DFT results

LDA predicts that Cs2ThF6 (P-62m) has a calculated smallest direct gap of 6.548 eV.

GGA-PBEsol predicts that Hg5S3Se2 (R3m) has a density of 7.813 g/cm³, a mean distance to the nearest neighbour of 2.563 Å, a lattice constant a of 4.224 Å, a lattice constant c of 51.88 Å and a mean distance from the Hg site to its 4 nearest neighbours of 2.590 Å.

EAM (force field) gives CoAg2Al (P3m1) a bulk modulus of 114 GPa.

r2SCAN+rVV10 predicts that Zr2S3Te (P3m1) has a volume of 24.7 Å³/atom.

LDA gives LiCa$_{2}$LaTi$_{4}$O$_{12}$ (I4/mmm) (remark: doubtful) an electron effective mass of 0.54 m_e.

PET-OMAD-S+D3(BJ) (machine-learned potential) gives YInN$_{2}$ (R-3m) a shear modulus (Hill average) of 93.79 GPa, a Young's modulus (Hill average) of 238.0 GPa, an elastic constant C11 of 329.0 GPa, an elastic constant C12 of 114.6 GPa, an elastic constant C13 of 94.60 GPa and an elastic constant C33 of 285.7 GPa.

HSE06@PBE gives InAlPAs (Pmm2) (under 2 GPa) a calculated band gap of 1.77 eV.

GGA-PBE gives ZrSi2O6 (C2) a calculated smallest direct gap of 5.522 eV.

GGA-PBEsol gives PdAuSn$_{8}$ (C222) (uniaxial [010] strain of -0.8%) a lattice constant a of 6.484 Å, a lattice constant b of 11.42 Å, a lattice constant c of 6.512 Å, a density of 8.633 g/cm³, a mean distance to the nearest neighbour of 2.792 Å and a shortest distance from Au to its first shell of neighbours of 2.849 Å.

LDA gives Hf$_{2}$Cd (I4/mmm) a density of states within about 0.2 eV of the Fermi level of 0.710 states/eV per atom and a mean Fermi velocity of 3.286 10⁵ m/s.

r²SCAN gives K$_{2}$TaSbO$_{6}$ (P4/mmm) (uniaxial ε_[110] = +3%, ε$_{⊥}$ = 0) an energy relative to the unstrained cell of 11.60 meV/atom and a uniaxial stress, positive in tension of 9.984 GPa.

PET-OMat-S (machine-learned potential) predicts that Rb3GaP2 (C2/c) has a shear modulus (Hill average) of 4.14 GPa, a Young's modulus (Hill average) of 11.09 GPa, a Poisson's ratio (Hill average) of 0.339, a longitudinal speed of sound in a polycrystal of 2.591 km/s, a transverse speed of sound in a polycrystal of 1.278 km/s and an elastic Debye temperature of 122.5 K.

GGA-PBE predicts that TiSiC$_{2}$ (P3m1) (uniaxial [1-100] strain of +4.5%) has a calculated smallest direct gap of 1.127 eV.

GGA-PBEsol predicts that SrHfC4 (C2/m) has a bulk modulus of 114 GPa.

GGA-PBEsol gives Hf$_{2}$ZrTiO$_{8}$ (C222) (+1.5% biaxial (001) strain at constant perpendicular cell length) an electron effective mass of 0.91 m_e.

MACE-MPA-0 (machine-learned potential) gives Co$_{4}$GeSi$_{3}$ (R3) (-0.5% isotropic strain within the (0001) plane) a volume of 11.1 Å³/atom.